Crystal  Space group  Method  Energy of formation [eV/atom]  measured
zinc-blende lithium fluoride  No. 216  r²SCAN+rVV10  -3.15  LiF (rock-salt, Fm-3m): formation enthalpy = -146.3 kcal/mol
Heusler LaCu$_2$In  -  r2SCAN  -0.29  -